Simulation summary

MACE-MPA-0 (machine-learned potential) predicts that Ba4B2O6BrCl (P3m1, trigonal) has a V/N of 21.3 A^3/atom.
MACE-MPA-0 (machine-learned potential) predicts that RbMgP3O6 (R3, rhombohedral) (remark: without LO-TO splitting) has a top zone-centre optical mode of 995 cm-1.